[r2SCAN] tetragonal Ta₃Co₂Au₃ (P4/mmm, #123), (001) facet (remark: on the first side of (001), next to Au): dissociative adsorption barrier of gas-phase H₂O (r2SCAN) = 1.22 eV, r²SCAN barrier height ΔE‡ for dissociating adsorbed H₂O = 1.46 eV, E_TS(H₂O dissociation, r²SCAN) = 1.22 eV, final-state energy for H₂O dissociation onto adjacent sites (r2SCAN) = 0.63 eV